AgCuHgS4Sn (I-4)
functional: HSE06+SOC
me* (lightest direction): 0.12 m_0
electron effective mass along the heaviest direction: 0.13 m_0
m*_DOS (electrons): 0.11 m_0
NC (300 K): 9.6e+17 per cm³
mh: 0.93 m_0
smallest eigenvalue of the hole effective mass tensor: 0.92 m_0

N2WZn (P63mc)
functional: HSE06+SOC
me* (lightest direction): 0.25 m_0
electron effective mass along the heaviest direction: 0.58 m_0
m*_DOS (electrons): 0.93 m_0
NC (300 K): 2.3e+19 per cm³
mh: 0.48 m_0
smallest eigenvalue of the hole effective mass tensor: 0.42 m_0